First-principles data

With r²SCAN+rVV10, we obtain for an M-phase (P21/c) ZrO2 (-111) film with 6 layers of metal ions and vacuum on both sides (with 2 H2O taken up on each face, doped with 1 Ge for Zr per 44 Å² cell, dopants in the second cation layer) (remark: not checked against measurements; sensitive to the arrangement of H) a dopant-induced shift in the vacuum-level step ΔE_vac (dopant side minus far side) of 0.01 eV.